First-principles data

formula, symmetry, case, lab value, method, formation energy [eV/atom]
ordered Hf1.5Ti0.5N, Amm2, -, -, r²SCAN, -1.35
intermetallic Fe4Co, I4/mmm, -, -, r²SCAN, -0.11
strontium beryllium phosphide (SrBe2P2), P-3m1, -, -, LAK, -0.74
intermetallic TaZn2Al, P4/mmm, -, -, r²SCAN, -0.21
Li3Al2, R-3m, -, -, r²SCAN, -0.19
scandium iron silicide (ScFeSi2), Cmce, -, -, r²SCAN, -0.57
lithium copper indium sulfide (LiCuIn2S4), I-4, -, -, r2SCAN+rVV10, -0.87
magnesium fluorotitanate, R-3, -, -, r²SCAN, -3.77
Sc4GeS2, Cmcm, -, -, r²SCAN, -1.54
12R-Rb2LiFeF6, R-3m, -, -, r2SCAN+U, -2.98
C5H11PN2F4, P-1, -, -, r2SCAN+rVV10, -0.70
vanadium aluminum germanide (V6AlGe), Pm-3, -, -, r²SCAN, -0.28
Cu2GeTeS2, Cc, -, -, r²SCAN, -0.30
hexagonal dicobalt germanide, -, -, -, r²SCAN, 0.07
HIO3, P212121, -, formation enthalpy -0.4946 eV/atom (298.15 K), r2SCAN+rVV10, -0.53
Mn2ZnGa, P4/mmm, -, -, r²SCAN, -0.19
Hf3Co4Si4, Immm, no spin, -, r²SCAN, -0.73
yttrium titanium boride (YTiB4), Pbam, -, -, r²SCAN, -0.76
aluminium orthophosphate, P2_1, -, "AlPO4 (phase not stated): formation enthalpy -1733.8 kJ/mol (single crystal, 298 K)", r²SCAN, -2.85
iron nickel silicide (Fe3NiSi), R3m, -, -, r²SCAN, -0.24
SbSiTe3, R-3, -, -, r2SCAN+rVV10, -0.14
intermetallic Ca4CuIn12, Im-3m, -, -, r²SCAN, -0.38
Bi2(SeO4)(TeO3)2, C2/c, -, -, r2SCAN+rVV10, -1.17
monoclinic barium bismuth oxide, C2/m, -, -, r²SCAN, -2.00